Computed values

a-In-Ga-O (cation ratio In:Ga = 1:5), Ga atom (bonded to 4 O at 1.80 to 1.92 Å), defect-free, quenched sample 8 by r2SCAN meta-GGA (remark: such values missed their lab check; a learned potential made the glass) -> C_Q(⁷¹Ga) 19.2 MHz, EFG asymmetry parameter η 0.70
non-crystalline In–Ga–Zn oxide with [In]:[Ga]:[Zn] = 1:4:1, O atom (bonded to 3 Ga; 2.36 Å from the defect) at an O vacancy holding two H (charge +2; as one H on metal and a hydroxyl; the missing O was bonded to 3 Ga and 1 Zn; nearest metals Ga at 1.8 Å, Ga at 2.0 Å, Ga at 2.4 Å, Zn at 2.7 Å and Ga at 3.5 Å) by r2SCAN meta-GGA (remark: such values missed their lab check; a learned potential made the glass) -> ¹⁷O quadrupole coupling constant (C_Q) 6.32 MHz, EFG asymmetry parameter η 0.51
non-crystalline In–Ga–Zn oxide with [In]:[Ga]:[Zn] = 1:3:2, O atom (neighbours Ga at 1.83 Å (which has 4 O), Ga at 1.88 Å (4 O), Zn at 2.03 Å (4 O)), defect-free, quenched sample 6, 1 eV broadening, energy scale calibrated to ZnO's measured peak by r²SCAN with a full core hole (remark: such values missed their lab check; a learned potential made the glass) -> O K-edge absorption onset at a cross section of 0.25 Mb 532.79 eV, O K-edge XAS centroid (528–548 eV) 538.48 eV, O K-edge NEXAFS peak position (1st of 2) 534.7 eV, position of the 2nd of 2 oxygen K-edge absorption peaks 537.4 eV
a-SiO₂ with 4.1 surface OH sites per nm², band of the symmetric Si-O stretch of OH bonded to Si (one mode per cell) at the reacting site before the step O-H* + (O)2Hf(C5H5)(NMe2)* → (O)3Hf(C5H5)* + HNMe2 (earlier: HfCp(NMe2)3 binds at O-H and loses NMe2 as HNMe2, then the grafted group loses NMe2 as HNMe2 to another O-H), 1.5 nm² cell by r²SCAN+rVV10 (remark: such values missed their lab check in r2SCAN+rVV10; one small patch, and a learned potential made the glass) -> harmonic wavenumber 903 1/cm, harmonic frequency with H replaced by D 911 1/cm
reaction Mo(CH3C(CH2)(CH3)N)((CH3)3CN)* → Mo((CH3)3CN)* + CH3C(CH2)(CH3)N* on Mo/Si-terminated tetragonal MoSi2(110) by RPBE//rev-vdW-DF2 -> activation energy from the adsorbed reactant 1.69 eV
amorphous In-Ga-Zn oxide (In:Ga:Zn = 4:1:1), nearest metal to an H on metal at an O vacancy holding two H (charge +2) by r²SCAN ΔSCF (remark: not checked against measurements; a learned potential made the glass; without the cell's charged background, about 0.2 eV higher per unit of positive charge; some sites aren't minima in HSE06; some sites include a lasting rearrangement of the glass) -> mean In 3d core-level binding-energy shift over 6 In sites (relative to the In mean in the defect-free film) 0.21 eV, lowest In 3d chemical shift from the mean indium binding energy in the defect-free film (6 sites where the atom is indium) -0.02 eV, ΔBE(In 3d) relative to the In mean in the defect-free film (max of 6 In sites) 0.45 eV, In 3d XPS binding energy shift from the indium average of the defect-free film, mean of the 3 sites coordinated to 4 O and 1 H 0.30 eV, In 3d XPS binding energy shift from the indium average of the defect-free film, mean of the 3 sites coordinated to 5 O and 1 H 0.13 eV
C–SiCl₂ bond scission in cyclo[CH(SiCl₂)CHCHCHCH]* giving (Cp)* + SiCl₂* on Si/Ti-terminated C54-TiSi₂(131) (lattice axes a < b < c) by harmonic transition-state theory on r²SCAN+rVV10//rev-vdW-DF2 (remark: the same calculation in rev-vdW-DF2 missed its lab check on barriers) -> log10 of the forward rate constant in s⁻¹ at 200 °C 4.8, log10 of the forward rate constant in s⁻¹ at 300 °C 6.3, log10 of the forward rate constant in s⁻¹ at 400 °C 7.4, log10(k_rev/s⁻¹) at 300 °C, per site at unit coverages -5.9
gaseous SiMe2I, name: iododimethylsilicon by binary-encounter-Bethe (BEB) theory on G0W0 levels//ωB97X-D3(BJ) (remark: not checked against measurements) -> electron energy at the ionization cross section maximum 60 eV
WSe2, recoiling Se atom, 2H polytype, bonded to 3 W, 150-atom cell at 0 K, at r2SCAN+rVV10's lattice, kicked about 3° off [000-1], 128° from pointing at a bonded neighbour, on a line that passes 0.2 Å from the W atom 4.9 Å ahead, one trajectory after a recoil of 46.9 eV by r²SCAN molecular dynamics -> recoil atom kinetic energy after 6.35 fs 44.89 eV, recoil atom kinetic energy after 8.5 fs 43.86 eV, recoil atom kinetic energy after 12.89 fs 41.62 eV, recoil atom kinetic energy after 18.56 fs 38.17 eV, recoil atom kinetic energy after 27.06 fs 29.96 eV, recoil atom kinetic energy after 40.88 fs 0.74 eV
aqueous conversion of [Sn(C6H4O7)(H2O)]²⁻ (distorted seesaw, singlet, ligand bound by 1 alcohol O and 2 carboxyl O) to [Sn(C6H4O7)]²⁻ (trigonal pyramidal, singlet, ligand bound by 1 alcohol O and 2 carboxyl O), balanced by liquid water; ligand, in any protonation state: citrate by PBE0-D3(BJ)/SMD//B3LYP-D4 with no outer waters (remark: not checked against measurements) -> standard free energy change ΔG° at 25 °C 11.3 kJ mol⁻¹
a-In-Ga-O (cation ratio In:Ga = 1:1), O atom (bonded to 3 In; 3.47 Å from the defect) at an O vacancy with one H 2.4 Å away (charge -1; as H on metal; the missing O was bonded to 1 In and 2 Ga; the metals nearest to the vacant site are Ga at 1.3 Å, In at 1.9 Å, Ga at 2.2 Å, Ga at 3.6 Å and In at 3.6 Å) by r2SCAN meta-GGA (remark: not checked against measurements; a learned potential made the glass; metals trap two of the electrons, and in HSE06 such forms are almost never as stable as charge +1; without the cell's charged background, about 0.2 eV higher per unit of positive charge; with the core hole its sign may differ) -> initial-state ΔBE(O 1s) vs. the O mean in the defect-free film -0.39 eV, initial-state contribution to the O 1s binding energy shift, referenced to the same atom with no defect present -0.10 eV
a single Na adatom on Rh(110) by transition-state theory on r²SCAN+rVV10 with PBEsol's prefactor (remark: this method missed its lab check on barriers; the slab's magnetism may be an artefact; only a scale, as the barrier is under 3 kT) -> k_hop per path along the easiest direction (T = 100 °C) 1.2e+11 s⁻¹, k_hop per path along the easiest direction (T = 250 °C) 2.5e+11 s⁻¹, k_hop per path along the easiest direction (T = 400 °C) 3.9e+11 s⁻¹
InN (space group P63mc) with 2.78% O occupancy of the N sites (8.9×10²⁰ O atoms per cm³), periodic array of neutral dopants, at the undoped r2SCAN lattice, no spin-orbit coupling by LAK on r²SCAN geometries (remark: not checked against measurements) -> cell volume times rms matrix element of the dopant potential between conduction states separated by 0.55 Å⁻¹ and lying 1.44 eV from the band edge 41 eV Å³
the reaction Al(N(CH3)2)(acac)* → Al(N(CH3)2)* + acac* on Al/Ru-terminated RuAl(110), acac: acetylacetonate by rev-vdW-DF2 (remark: DFT didn't follow the whole path) -> Al–O distance in the transition state, breaking bond 2.70 Å, imaginary frequency of the transition state (magnitude, rigid slab) 78 1/cm, transition-state net Bader charge of the adsorbate -0.73 e, ΔZPE‡ (forward) -0.09 eV
hexagonal carborundum in P6₃mc, hexagonal, F_C at the C core of the Frank partial bounding an intrinsic stacking fault, 4H polytype, Burgers vector 1/4[0001], line along ⟨11-20⟩, fault plane (0001), lowest core structure found, one defect per 12.3 Å of line by r2SCAN meta-GGA (remark: not checked against measurements) -> (+1/0) transition level above the bulk valence band maximum for the defect at the dislocation core 1.23 eV, +3/+1 charge-state transition energy in the bulk crystal, away from the dislocation, referenced to the bulk valence band edge 0.74 eV, +1/0 charge-state transition energy in the bulk crystal, away from the dislocation, referenced to the bulk valence band edge 2.42 eV, 0/-1 charge-state transition energy in the bulk crystal, away from the dislocation, referenced to the bulk valence band edge 2.59 eV
gaseous AsH2(OMe), name: methoxyarsine by G0W0@ωB97X-D3(BJ)//ωB97X-D3(BJ) (remark: not checked against measurements) -> binding energy of occupied level 8, counted from the highest, with levels of like energy grouped 20.2 eV, binding energy of occupied level 9, counted from the highest, with levels of like energy grouped 22.6 eV, binding energy of occupied level 10, counted from the highest, with levels of like energy grouped 31.1 eV
the first intermediate in the aqueous cleavage of the Si-N bond of Si(NH2)3-NH2 (a cluster model of silicon nitride) by HF2⁻, 2 further explicit waters, etchant at 1 mol/L, associative path; at this point: adduct by B3LYP-D4/C-PCM -> Si(central)–N(leaving) bond length 1.767 Å, new Si–F bond length 1.729 Å, angle between the newly formed bond and the leaving-group bond 92 degrees
hydroxylated α-Al2O3(0001), with 15.3 bridging OH per nm², band of the rock of CH3 bonded to C (mixed with the twist of CH2 bonded to C and Zn; wag of CH2 bonded to C and Zn; the lower in wavenumber of 2 such; 2 modes per cell) at the reacting site after the step O-SiMe3* + ZnEt2 → O-ZnEt* + SiMe3Et (earlier: SiMe3(NMe2) binds at O-H and loses NMe2 as HNMe2), 1.4 nm² cell by DFT (PBEsol) (remark: such values missed their lab check in r2SCAN+rVV10; another conformer than in r2SCAN+rVV10; the product may have lower forms) -> ω_harm (intensity-weighted mean) 905 1/cm
a-Ga-Zn-O (cation ratio Ga:Zn = 5:1), Ga atom (bonded to 4 O; 2.47 Å from the defect) at an O vacancy holding one H (charge +1; as H on metal; the missing O was bonded to 3 Ga; nearest metals Ga at 1.7 Å, Ga at 2.3 Å, Ga at 2.5 Å, Ga at 2.9 Å and Ga at 3.3 Å) by HSE06 on r²SCAN geometries (remark: such values missed their lab check; a learned potential made the glass) -> C_Q(⁷¹Ga) 21.5 MHz
pristine Cu(111), surface Cu atom (bonded to 9 Cu, and to N of the adsorbate; 0.2 Å above the adsorbate-free surface's top heavy atom) beside intact adsorbed (3-dimethylaminopropyl)dimethylindium, coverage 1.14 per nm² by r²SCAN ΔSCF on r²SCAN+rVV10 geometries (remark: its lab check passed, but had no case like this; partly dissociated, with a bond stretched by over 18%; at best metastable, as a reacted form is lower) -> Cu 2p3/2 core-level binding energy relative to EF (calibrated against one experimental peak) 932.42 eV, EB(Cu 2p3/2) − EB(substrate Cu 2p3/2) -0.38 eV, Cu 2p3/2 CLS in the initial-state approximation, relative to the substrate peak -0.35 eV, final-state component of the Cu 2p3/2 CLS (referenced to the substrate line) -0.03 eV
amorphous In-Zn oxide (In:Zn = 5:1), defect-free, quenched sample 7 by LAK ΔSCF on r²SCAN geometries (remark: such values missed their lab check; a learned potential made the glass) -> change in the mean O 1s − In 3d binding energy difference relative to crystalline In₂O₃ -0.14 eV, change in the mean O 1s − Zn 2p binding energy difference relative to crystalline ZnO -0.55 eV
reaction SiF₄(g) + SiHCl₃(g) → SiCl₃SiF₃(g) + HF(g) by transition-state theory with Eckart tunneling on ωB97M-V//ωB97X-D3(BJ) (remark: not checked against measurements) -> log10 of the per-collision reaction probability at 100 °C in the high-pressure limit -47.8, log10 of the per-collision reaction probability at 200 °C in the high-pressure limit -38.7, log10 of the per-collision reaction probability at 300 °C in the high-pressure limit -32.8, log10 of the per-collision reaction probability at 400 °C in the high-pressure limit -28.6
MgZnO₂ (space group 26, Pmc2₁) with an Al concentration of 6.6×10²⁰ cm⁻³ on Mg sites (3.12% of them), ordered alloy, periodic array of neutral dopants, at the undoped r2SCAN lattice, no spin-orbit coupling by LAK on r²SCAN geometries (remark: the same calculation in HSE06 missed its lab check) -> rigid-band electron optical mass along [100] of the dopant-free host at the same carrier concentration 0.432 m_e, b-axis optical mass m*_opt (undoped host, rigid bands, same electron concentration) 0.449 m_e, free-carrier optical mass for light polarised along c (rigid-band host, equal electron concentration) 0.442 m_e
orthorhombic zirconium disilicide in Cmcm, orthorhombic, interstitial He (Heᵢ), most stable site, He next to 5 Si by r2SCAN meta-GGA -> minimum He-Si distance 2.16 Å, distance from He to the nearest ideal Si lattice site 1.96 Å